Calculated properties

Crystal; Space group; Case; Theory; Remark; Result; lab value
V5Al (100) surface; Cmmm, orthorhombic; 4.3 Å thick; DFT (PBEsol); -; work function 4.88 eV; -
ordered Hg0.6Zn0.4Se; Cm, monoclinic; neutral Hg antisite on the Se site (Hg_Se) (site 4 of 5), supercell size: 30 atoms; DFT (PBEsol); -; calculated gap between filled and empty levels 0.024 eV; -
PtPd6Ag; P4/mmm; neutral Pd vacancy (next to 2 Ag, 8 Pd and 2 Pt), 32-atom cell; MGGAC; -; density of states within about 0.4 eV of the Fermi level 1.370 states/eV per atom; -
Zr2FeIn; -; slab cut parallel to the (110) plane, slab thickness of about 9 Å, surface indexed in the ordered cell; BEEF-vdW; -; magnetic moment 0.07 μB/atom; -
RbKBi2O4 (100) surface; C2, monoclinic; 16.3 Å thick; HISS+SOC; -; calculated band gap 3.33 eV; -
ZnCd4Se2Te3; Cm, monoclinic; -; HSE06 hybrid DFT; -; "lattice constant a 23.30 Å; lattice constant b 4.446 Å; lattice constant c 6.263 Å; density 5.605 g/cm³; mean distance to the nearest neighbour 2.665 Å; β of the conventional cell 105.4 °"; -
Ga2AlP2Sb (010) surface; Cm, monoclinic; 4.0 Å thick; HSE06 hybrid DFT; -; ionization potential 5.88 eV; -
LaRuCo2 (11-20) surface; R3m, rhombohedral; 8.3 Å thick; r²SCAN+rVV10; doubtful: it includes the strain energy of another functional's geometry; surface energy 1.84 J/m2; -
TiMo2W3PtAl; P1, triclinic; -; r²SCAN-L; -; "density of states within about 0.4 eV of the Fermi level 0.912 states/eV per atom; energy of mixing from TiMo5PtAl and TiW5PtAl in the Pmm2 structure 3.092 meV/atom"; -
Ca3Pd2; R-3, rhombohedral; neutral Ca antisite on the Pd site (Ca_Pd), Pd-rich environment, 30 atoms per supercell; HSE06 hybrid DFT; doubtful: it includes the strain energy of another functional's geometry; formation energy 4.44 eV; -
RhCu4Al5 (110) surface; P4/m, tetragonal; 4.6 Å thick; r2SCAN meta-GGA; -; surface energy 1.65 J/m2; -
Bi2STeI2; -; sheet; vdW-DF-cx; doubtful; ionization potential 6.24 eV; -
HfZr5In6 (001) surface; Immm, orthorhombic; 19.8 Å thick; r2SCAN meta-GGA; -; surface energy 1.30 J/m2; -
GaAl3N3P; Cm, monoclinic; Si-on-Al substitution (Si_Al) (site 3 of 6), site fraction 1/12; LAK; doubtful: it includes the strain energy of another functional's geometry; substitution energy 2.75 eV; -
LuCuAs2; P4/nmm, tetragonal; Au-on-Cu substitution (Au_Cu), site fraction 1/8; DFT (PBEsol); -; substitution energy 0.48 eV; -
InGaZnO4; R3m; Pb substituting for In, 1 in 4; PBE0; -; calculated gap between filled and empty levels 0.000 eV; -
NbVB; I4/mmm; (001) surface, 19.5 Å film; r2SCAN meta-GGA; -; "mean distance to the nearest neighbour 2.376 Å; distance between the film's outermost nuclei 17.56 Å; shortest distance between two atoms 2.333 Å"; -
Pd3In; Pm-3m; -; HSE06 hybrid DFT; -; density of states within about 0.4 eV of the Fermi level 0.513 states/eV per atom; -
La9In3N2; P-3m1, trigonal; Pb-on-In substitution (Pb_In) (site 2 of 2), site fraction 1/6; r²SCAN+rVV10+SOC; -; density of states within about 0.4 eV of the Fermi level 0.834 states/eV per atom; -
MgAl2O4; R3m, rhombohedral; -; DFT (PBEsol); -; static dielectric constant 8.8; MgAl2O4 (spinel, Fd-3m): static permittivity 8.6 (ceramic, plasma-sprayed free-standing coating, at 10 kHz)
Al5InN5As; Cm, monoclinic; -; r2SCAN meta-GGA; -; electron effective mass 0.25 m_e; -
LuCuIn (10-10) surface; P-62m, hexagonal; 18.9 Å thick; HSE06 hybrid DFT; -; calculated band gap 0.00 eV; -
RuB; I41md; (100) surface, 8.5 Å film; rMS-RPBEl; -; work function 4.41 eV; -
BaB6 (311) surface; Pm-3m, cubic; 6.4 Å thick; DFT-LDA; -; work function 3.63 eV; BaB6 (Pm-3m): work function 3.45 eV (Richardson work function, thermionic emission)